DFT results

## Si-CH$_{3}$-terminated amorphous SiO$_{2}$ (4.1 groups per nm²), HfCl4 adsorbed, 1.45 nm² cell
transition-state theory on HSE06-D3(BJ)//r2SCAN+rVV10 results
remark: not checked against measurements; one patch of a glass that a learned potential made; the slab may have a lower form
Arrhenius activation energy of molecular desorption (250 °C): 0.95 eV
log10 of the rate constant of molecular desorption in s⁻¹ (150 °C): 5.5
log10 of the rate constant of molecular desorption in s⁻¹ (250 °C): 7.7
log10 of the rate constant of molecular desorption in s⁻¹ (350 °C): 9.1
log10 of the rate constant of molecular desorption in s⁻¹ (450 °C): 10.1